First-principles data

PBEsol run on IrRu3O8 (Immm) finished: density of states within about 0.4 eV of the Fermi level = 0.549 states/eV per atom, shear modulus (Hill average) = 101.4 GPa, Young's modulus (Hill average) = 272.4 GPa, highest zone-centre vibration of the computed cell = 718.7 cm⁻¹, energy of mixing from RuO2 and IrO2 in the P42/mnm structure = -10.71 meV/atom, Poisson's ratio (Hill average) = 0.343
PBEsol run on Mg2RhBiO6 (R3), neutral Bi interstitial, 40-atom cell finished: density of states within about 0.4 eV of the Fermi level = 0.331 states/eV per atom
HSEsol run on hexagonal Ti5Ge3 (No. 193), Sc-on-Ge substitution, 1 in 12 finished: density of states within about 0.4 eV of the Fermi level = 0.484 states/eV per atom
PBEsol run on In3Se2S2 (R3m) finished: density of states within about 0.4 eV of the Fermi level = 0.321 states/eV per atom
HSE06 run on Ta4N5 (I4/m), Sb substituting for Ta, 25% Sb finished: density of states within about 0.4 eV of the Fermi level = 0.168 states/eV per atom
r2SCAN run on hexagonal MgCr6P4 (No. 187), neutral Mg-on-Cr antisite (11-fold site), 33-atom cell (remark: doubtful: it relaxed to a cell whose proportions differ from the given one's by over 8%) finished: density of states within about 0.4 eV of the Fermi level = 0.587 states/eV per atom, spin polarisation near the Fermi level = 11.21 %, net spin moment of the cell = 32.36 μB, largest spin moment on one atom = 2.146 μB
optB88-vdW run on trigonal HfZr3Sb2P2 (No. 156) finished: density of states within about 0.4 eV of the Fermi level = 0.317 states/eV per atom
HSEsol run on Pd5AgP (P4/mmm), Pt substituting for Ag, 1 in 4 finished: density of states within about 0.4 eV of the Fermi level = 0.372 states/eV per atom
WC run on CsCl-type TiRu finished: density of states within about 0.4 eV of the Fermi level = 0.295 states/eV per atom
r2SCAN+D3(BJ) run on rhombohedral NbS2 (No. 166) finished: density of states within about 0.4 eV of the Fermi level = 0.512 states/eV per atom
r2SCAN run on CuAl2-type Ta2Ni (No. 140), Li-on-Ni substitution, 1 in 8 finished: density of states within about 0.4 eV of the Fermi level = 0.886 states/eV per atom
HISS run on γ-Ti3O5 (No. 15), Rh-on-Ti substitution (site 1 of 2), 1 in 12 finished: density of states within about 0.4 eV of the Fermi level = 0.136 states/eV per atom
r2SCAN+rVV10 run on WTiMo2Se8 (Pmm2), neutral Mo interstitial, 24-atom cell (remark: doubtful: the average over energy may be far from the value at the Fermi level itself, and can even change the other way) finished: density of states within about 0.4 eV of the Fermi level = 0.099 states/eV per atom
PBEsol run on Hf4ZnInC2 (P-6m2), Cd substituting for In, 1 in 4 finished: density of states within about 0.4 eV of the Fermi level = 0.523 states/eV per atom
PBEsol run on cubic Mg2VO4 (No. 227) finished: density of states within about 0.4 eV of the Fermi level = 0.369 states/eV per atom, spin polarisation near the Fermi level = 99.85 %, largest spin moment on one atom = 0.956 μB
r2SCAN-L run on cubic Zr6BiSb (No. 200), As-on-Bi substitution, 1 in 4 finished: density of states within about 0.4 eV of the Fermi level = 1.278 states/eV per atom
r2SCAN run on hexagonal CoPtNi6 (No. 187), neutral Pt-on-Ni antisite (site 1 of 2), 24-atom cell finished: density of states within about 0.4 eV of the Fermi level = 1.224 states/eV per atom, spin polarisation near the Fermi level = -74.38 %, net spin moment of the cell = 20.11 μB, largest spin moment on one atom = 2.108 μB
vdW-DF-cx run on hexagonal V3Mo5N8 (No. 187) finished: density of states within about 0.4 eV of the Fermi level = 0.437 states/eV per atom
r2SCAN run on hexagonal MgTa3B8 (No. 191), Ag-on-Mg substitution, 1 in 4 finished: density of states within about 0.4 eV of the Fermi level = 0.242 states/eV per atom
PBEsol run on rhombohedral InBP2 (No. 160), S-on-P substitution (next to 3 B), 25% S finished: density of states within about 0.4 eV of the Fermi level = 0.237 states/eV per atom
LDA run on CrNi2Rh (P4/mmm) finished: density of states within about 0.4 eV of the Fermi level = 1.296 states/eV per atom, spin polarisation near the Fermi level = 51.72 %, largest spin moment on one atom = 1.824 μB
r2SCAN-L run on monoclinic Ca3Mg7Ag4 (No. 12), In-on-Mg substitution (site 2 of 4), 1 in 21 finished: density of states within about 0.4 eV of the Fermi level = 0.525 states/eV per atom
r2SCAN+rVV10 run on monoclinic CoPtGe2 (No. 11) finished: density of states within about 0.4 eV of the Fermi level = 0.267 states/eV per atom
r2SCAN run on HfZrMoRh (F-43m) finished: density of states within about 0.4 eV of the Fermi level = 0.798 states/eV per atom